Simulation summary

We ran LDA on TaAs (No. 194) and found that its density of electronic states g(E) within roughly 0.2 eV on either side of the Fermi level is 0.337 states/eV per atom and its Fermi-surface average of v_F is 3.681 10⁵ m/s.
We ran HSE06 on the (11-20) surface plane of Hf4AuGaN2 (No. 187) (4.8 Å film) (remark: doubtful: the k-mesh, or the interpolation on it, may be too coarse) and found that its density of electronic states g(E) within roughly 0.2 eV on either side of the Fermi level is 0.476 states/eV per atom.